{"compound": "wolframite-type nickel tungsten oxide", "system": "gallium substitutional on tungsten, 1 in 4", "method": "SOGGA", "remark": "not the ground state; doubtful: it includes the strain energy of another functional's geometry", "substitution energy [eV]": 3.87}
{"compound": "InAsF6", "space_group": "R-3", "system": "(11-20) surface, 11.4 Å film", "method": "HISS+SOC", "ionization potential [eV]": 8.50}
{"compound": "HgZnSe2", "space_group": "Pmn21", "system": "neutral F interstitial, 32-atom cell, from the pure elements", "method": "LDA", "remark": "doubtful: it includes the strain energy of another functional's geometry", "defect formation energy [eV]": -1.87}
{"compound": "CdHg2ZnTe4", "space_group": "P-4m2", "system": "neutral Te vacancy (next to 2 Hg and 2 Zn), 32-atom cell", "method": "HSE06", "calculated widest gap near the Fermi level [eV]": 1.000, "calculated gap between filled and empty levels [eV]": 1.000}
{"compound": "MnCoGa", "space_group": "I4mm, tetragonal", "system": "(100) facet, 4.4 Å film", "method": "HSE06", "remark": "doubtful: it includes the strain energy of another functional's geometry", "surface energy [J/m²]": 1.71}
{"compound": "Mg2SiGeO6", "space_group": "Cm, monoclinic", "method": "PBEsol", "shear modulus (Hill average) [GPa]": 42.05, "Young's modulus (Hill average) [GPa]": 107.5, "highest zone-centre vibration of the computed cell [cm⁻¹]": 968.9, "Poisson's ratio (Hill average)": 0.278, "longitudinal speed of sound in a polycrystal [km/s]": 6.006, "transverse speed of sound in a polycrystal [km/s]": 3.329}
{"compound": "In4GeS3", "space_group": "I4/mmm", "method": "HSE06", "remark": "doubtful", "density of states within about 0.4 eV of the Fermi level [states/eV per atom]": 0.223}
{"compound": "Cd6SSe5", "space_group": "Cmmm, orthorhombic", "system": "(100) facet, 8.4 Å film", "method": "HSE06", "remark": "doubtful", "calculated band gap [eV]": 0.22}